DFT results

We ran optB88-vdW on chalcopyrite ZnGeP2 (space group I-42d) and found that its calculated smallest direct gap is 1.331 eV. When it is measured, the smallest direct gap is 2.34 eV (chalcopyrite, 298 K, at Gamma).